First-principles data

Compound & Symmetry & Theory & PBEsol (∂P/∂T)_V at room temperature [MPa/K] \\
\hline
CsCd3ScS5 & R3m & GGA-PBEsol & 1.54 \\
KCu$_6$As$_3$ & Cm, No. 8 & GGA-PBEsol & 2.41 \\
Li$_{10}$Ca$_2$O$_7$ & P$\bar{3}$m1, No. 164 & GGA-PBEsol & 5.15 \\
Sc$_2$Pt$_5$Be$_2$Al & P4/mbm, No. 127 & GGA-PBEsol & 4.91 \\
V$_3$RuP$_4$ & Cmce, No. 64 & GGA-PBEsol & 4.69 \\
ordered Sn$_{0.2}$Ge$_{0.8}$Te & R3m, No. 160 & GGA-PBEsol & 1.43 \\
SrCd2Si2 & I4/mmm & GGA-PBEsol & 3.13 \\
potassium metagallate (KGaO$_2$) & P2$_1$2$_1$2$_1$, No. 19 & GGA-PBEsol & 3.05 \\
EuRhH$_3$ & Pm$\bar{3}$m, No. 221 & GGA-PBEsol & 2.86 \\
CsPbBr$_2$Cl & Pnma, No. 62 & GGA-PBEsol & 1.95 \\